Calculated properties

When the second transition state in the aqueous oxidation of the Ge-Ge bond of Ge(OH)F2-GeH3 (a cluster model of germanium) by H2O2 (3 further explicit waters, etchant at 1 mol/L, multistep oxidation; at this point: H transfer) is calculated with ωB97M-V/SMD//B3LYP-D4, the partial charge on the central Ge from IAO population analysis is 0.97 e and the IAO partial charge of the leaving germanium atom is 0.82 e. We ran ωB97M-V/SMD//B3LYP-D4 on the first intermediate in the aqueous cleavage of the Ge-Ge bond of GeH2-Ge on an edge of a ten-atom cage cut from germanium and capped with H, as on a (100) face (a cluster model of germanium) by F⁻ (3 further explicit waters, etchant at 1 mol/L, direct path with no adduct; at this point: with the bond broken and a new group on the center) and found that its partial charge on the central Ge from IAO population analysis is 0.72 e, its IAO partial charge of the leaving germanium atom is -0.36 e and its bond order (Wiberg) of the new Ge–F linkage is 0.54. When intermediate IM2 in the Ge-Si bond-breaking reaction of OH⁻(aq) with the SiGe model cluster GeH2F-SiH3 (3 further explicit waters, etchant at 1 mol/L, associative path; at this point: with the bond broken and a new group on the center) is calculated with ωB97M-V/SMD//B3LYP-D4, the partial charge on the central Ge from IAO population analysis is 1.23 e, the IAO partial charge of the leaving silicon atom is -0.27 e and the bond order (Wiberg) of the new Ge–O linkage is 0.81. We ran ωB97M-V/SMD//B3LYP-D4 on TS2 for aqueous cleavage of the Ge-Ge bond of Ge(GeH3)3-GeH3 (germanium cluster model) by NH2O⁻ (3 further explicit waters, etchant at 1 mol/L, direct path with no adduct; at this point: H transfer) and found that its partial charge on the central Ge from IAO population analysis is 0.41 e and its IAO partial charge of the leaving germanium atom is -0.02 e. We ran ωB97M-V/SMD//B3LYP-D4 on the second intermediate in the aqueous cleavage of the Ge-Si bond of Ge(OH)2-Si on an edge of a ten-atom cage cut from silicon and capped with H, as on a (100) face, with Si elsewhere (a cluster model of SiGe) by HF2⁻ (3 further explicit waters, etchant at 1 mol/L, associative path; at this point: with the bond broken and a new group on the center) and found that its partial charge on the central Ge from IAO population analysis is 1.37 e, its IAO partial charge of the leaving silicon atom is -0.42 e and its bond order (Wiberg) of the new Ge–F linkage is 0.60.